Simulation summary

[r2SCAN+rVV10] GaN(10-10)-supported Ti_2 cluster (bare support), most favorable lying-down configuration: shortest intracluster Ti–Ti distance = 3.29 angstrom, distance to the nearest surface N atom = 1.95 angstrom, cluster net charge from Bader analysis = 2.58 e, ms of the cluster (Hirshfeld, net) = 2.6 μB, cluster–support adhesion energy, E_adh (gas-phase cluster fixed in the adsorbed geometry as reference, positive for binding) = 8.11 eV
[r2SCAN+rVV10] a 2-atom Ti cluster on α-cristobalite SiO2(101) with 4.9 F per nm², lowest flat-lying form (remark: the flat form isn't level): shortest intracluster Ti–Ti distance = 2.23 angstrom, distance to the nearest surface F atom = 1.98 angstrom, cluster net charge from Bader analysis = 1.30 e, ms of the cluster (Hirshfeld, net) = 1.9 μB, cluster–support adhesion energy, E_adh (gas-phase cluster fixed in the adsorbed geometry as reference, positive for binding) = 2.45 eV
[r2SCAN+rVV10] ZrN(100)-supported Ti_2 cluster (bare support), most favorable lying-down configuration: shortest intracluster Ti–Ti distance = 2.61 angstrom, distance to the nearest surface N atom = 1.94 angstrom, cluster net charge from Bader analysis = 0.46 e, ms of the cluster (Hirshfeld, net) = 1.8 μB, cluster–support adhesion energy, E_adh (gas-phase cluster fixed in the adsorbed geometry as reference, positive for binding) = 5.93 eV
[r2SCAN+rVV10] cluster of 2 Ti atoms on Ir(111), most favorable lying-down configuration: shortest intracluster Ti–Ti distance = 3.26 angstrom, distance to the nearest surface Ir atom = 2.30 angstrom, cluster net charge from Bader analysis = 2.50 e, ms of the cluster (Hirshfeld, net) = 0.0 μB, cluster–support adhesion energy, E_adh (gas-phase cluster fixed in the adsorbed geometry as reference, positive for binding) = 11.37 eV